The recoil ejection of F from the surface of initially bare diamond(100), with symmetric dimers (2×1), then modified (added F: 7.9 per nm²) (T = 0 K, cell area A = 1.01 nm², outward recoil ⊥ surface, outermost F bound to 1 surface C) was studied in PBEsol on r2SCAN geometries (remark: the same calculation in r2SCAN missed its lab check on differences between elements' cohesive energies), where its unrelaxed binding energy of F (cost of removal as a neutral atom, all atoms fixed) equals 5.68 eV.

Within DD-PBE0 on HSE06 geometries, a pair made of interstitial fluorine and a substitutional niobium impurity at the zirconium site (F_{i}–Nb_{Zr}) in m-zirconium(IV) oxide (charge -2, spin 1, about C1 symmetry, nucleus: Zr with 7 O at 2.08 to 2.25 Å, 3.51 Å from the atom with the most spin) (remark: not checked against measurements) is found to have a ⁹¹Zr quadrupole coupling constant CQ of -17.3 MHz.

Within G0W0@ωB97X-D3(BJ)//ωB97X-D3(BJ), gaseous GaH(OH) (name: hydrido(hydroxo)gallium) (remark: not checked against measurements) is found to have a negative of the energy of occupied level 1 relative to vacuum, counted from the highest, degenerate levels grouped of 8.3 eV, a negative of the energy of occupied level 2 relative to vacuum, counted from the highest, degenerate levels grouped of 11.7 eV, a negative of the energy of occupied level 3 relative to vacuum, counted from the highest, degenerate levels grouped of 11.7 eV, a negative of the energy of occupied level 4 relative to vacuum, counted from the highest, degenerate levels grouped of 12.5 eV, a negative of the energy of occupied level 5 relative to vacuum, counted from the highest, degenerate levels grouped of 13.2 eV and a negative of the energy of occupied level 6 relative to vacuum, counted from the highest, degenerate levels grouped of 14.0 eV.

the reaction 6 MoF5(g) → Mo(s) + 5 MoF6(g) was studied in RPBE//rev-vdW-DF2 (remark: this method missed its lab check, putting depositions too far uphill), where its ΔEel for the reaction equals -1.67 eV, its reaction free energy ΔG(T = 200 °C, pi = 1 bar for each gas) equals 0.55 eV, its reaction free energy ΔG(T = 300 °C, pi = 1 bar for each gas) equals 0.99 eV and its reaction free energy ΔG(T = 400 °C, pi = 1 bar for each gas) equals 1.43 eV.

Within HSE06, Cl_{i} diffusion in cubic boron monoarsenide (path: the lowest for long-range travel, charge -1) (remark: not checked against measurements) is found to have a barrier height for migration of 1.70 eV, a migration volume (positive if pressure raises the barrier) of -1.3 Å^3, a dE_m/dε for in-plane biaxial strain, (001) plane (ε > 0 in tension, min. over orientations) of -29 meV/%, a strain derivative of the migration barrier for biaxial strain in the (001) plane (tensile positive), maximum over orientations of 112 meV/%, a (∂Em/∂ε)_min over orientations, uniaxial stress along [110], tension positive of -32 meV/% and a (∂Em/∂ε)_max over orientations, uniaxial stress along [110], tension positive of 142 meV/%.

Within harmonic transition-state theory on optB88-vdW//rev-vdW-DF2, SiCl4* → SiCl3* + Cl* on Ni(111) (remark: the same calculation in rev-vdW-DF2 missed its lab check on barriers) is found to have a log10 of the rate constant of the forward reaction in s⁻¹ at 200 °C of 8.2, a log10 of the rate constant of the forward reaction in s⁻¹ at 300 °C of 8.9, a log10 of the rate constant of the forward reaction in s⁻¹ at 400 °C of 9.5, a log10 of the backward rate constant in site⁻¹ s⁻¹ at 300 °C and unit coverages of -3.8 and a log10 of the reaction probability per incident gas molecule at 300 °C of -2.1.

gaseous BH2(CF3) (name: (trifluoromethyl)borane) was studied in G0W0@ωB97X-D3(BJ)//ωB97X-D3(BJ) (remark: not checked against measurements), where its negative of the energy of occupied level 7 relative to vacuum, counted from the highest, degenerate levels grouped equals 20.2 eV, its negative of the energy of occupied level 8 relative to vacuum, counted from the highest, degenerate levels grouped equals 20.8 eV, its negative of the energy of occupied level 9 relative to vacuum, counted from the highest, degenerate levels grouped equals 23.9 eV, its negative of the energy of occupied level 10 relative to vacuum, counted from the highest, degenerate levels grouped equals 38.1 eV and its negative of the energy of occupied level 11 relative to vacuum, counted from the highest, degenerate levels grouped equals 40.7 eV.

Within HSE06, an In atom (bonded to 5 O at 2.05 to 2.36 Å; 3.3 Å from the defect's centre; 0.4 Å into the amorphous In3GaZn2O8 from the interface) at C on O's site with added H (charge +7; 0.6 Å into the amorphous In3GaZn2O8 from the interface) in a stack of amorphous Al2O3 film on amorphous In3GaZn2O8 (remark: one small model of the interface; includes a wider rearrangement of the stack; an unsure alignment; atoms move off their sites) is found to have an In IAO charge (ground state) of 1.32 e.

An N atom (in C12H29N3Ta; bonded to C and Ta; accepting an H bond from O) of the adsorbed product of the step O-H* + Ta(NtBu)(NEt2)3 → O-Ta(NtBu)(NEt2)2* + HNEt2 on hydroxylated hexagonal La2O3(0001) surface at a coverage of 10.0 OH nm⁻² (at a coverage of 0.83/nm²) was studied in PBEsol ΔSCF on r2SCAN+rVV10 geometries (remark: not checked against measurements; one of several forms of this termination; the surface is metastable, as it has a lower form; the product may have lower forms; a little less sure, as it converged slowly), where its core-level N 1s binding-energy shift (relative to N bonded to C and Ta in gaseous Ta(NtBu)(NEt2)3) equals -1.88 eV.

an excess Ge atom in non-crystalline TiO2 (averaged over the lowest-energy site in each cell) was studied in HSE06 on r2SCAN geometries (remark: not checked against measurements; a learned potential made the glass; a charge between them is left out, as it didn't stay on the guest), where its (+2/+4) CTL above the VBM equals 3.17 eV.

Within PBEsol on HSE06 geometries, interstitial O (charge 0; 0.3 Å into the amorphous HfO2 from the interface; nearest its centre are O at 0.0 Å, O at 1.4 Å and Si at 1.7 Å) in a stack of amorphous HfO2 on amorphous SiO2 (remark: atoms' shifts narrowly missed their lab check; one small model of the interface; a lower structure may be missing) is found to have an initial-state shift in the 1s binding energy of one oxygen atom caused by the defect centered 3.0 Å away of 0.04 eV, an initial-state shift in the 4f binding energy of one hafnium atom caused by the defect centered 3.1 Å away of -0.30 eV, a defect-induced initial-state O 1s binding-energy shift for one atom 3.2 Å from the defect center (lower-valued of 2 site types at that distance) of -0.34 eV, an average initial-state O 1s BE shift due to the defect for the 2 atoms in the higher-valued of 2 groups 3.2 Å from its center of -0.02 eV, a defect-induced initial-state O 1s binding-energy shift for one atom 3.3 Å from the defect center (lower-valued of 2 site types at that distance) of -0.11 eV and a defect-induced O 1s core-level binding energy shift (initial-state approximation, single atom at 3.3 Å from the defect centre, higher-valued of 2 groups there) of -0.02 eV.

A surface Co atom (bonded to 9 Co, and to Cl and Ta of the adsorbate; 0.1 Å above the adsorbate-free surface's top heavy atom) beside the adsorbed product of the step TaCl5 → TaCl4* + Cl* on adsorbate-free Co(0001) (at a coverage of 1.19/nm²) was studied in PBEsol ΔSCF on r2SCAN+rVV10 geometries (remark: its lab check passed, but had no case like this; the product may have lower forms; about the mean of a spin-split line), where its Co 2p3/2 CLS relative to the substrate component equals -0.18 eV.